1. scandium trialuminide [Pm-3m, #221], L1₂, equal biaxial tensile strain within (110), zero stress normal to the plane: r2SCAN mean in-plane Cauchy stress at a biaxial strain of 0.8% 1.80 GPa, mean in-plane Cauchy stress at a biaxial strain of 2% 4.20 GPa, mean in-plane Cauchy stress at a biaxial strain of 4% 7.52 GPa, mean in-plane Cauchy stress at a biaxial strain of 6% 10.3 GPa, mean in-plane Cauchy stress at a biaxial strain of 8% 12.3 GPa, mean in-plane Cauchy stress at a biaxial strain of 10% 13.6 GPa